First-principles data

HSE06 run on ordered Mg1.5Cd0.5Hf2Pt3 (space group Pm, #6) finished: energy relative to the composition-weighted average of Mg2Hf2Pt3 and Cd2Hf2Pt3 in their R3m forms = 8.981 meV/atom